Task: estimate the ωB97X-D3(BJ) result for gaseous GeCl2(CO)⁻ (doublet, in loosely held pieces, anion of: carbonyldichlorogermanium).
Answer: smallest Ge–Cl separation 2.316 Å and interatomic distance d(Ge-C) 3.949 Å